First-principles data

Hg2AsI [R3m], (11-20) surface, 6.7 Å film | DFT (PBE) | ionization energy 5.39 eV
AlSe [C2/m] | HSE06 hybrid DFT | computed widest band gap in the vicinity of the Fermi level 1.991 eV | computed ε(lowest unoccupied) − ε(highest occupied) 1.991 eV
CaN2 [I4/mmm], (1 0 0) slab, film thickness 7.1 Å | PBE+D4 (remark: doubtful: it includes the strain energy of another functional's geometry) | surface energy per unit area 0.74 J m-2
WCu [Cmme], (001) surface, 8.0 Å film | DFT (PBE) (remark: doubtful) | total DOS at the Fermi energy 0.704 states/eV per atom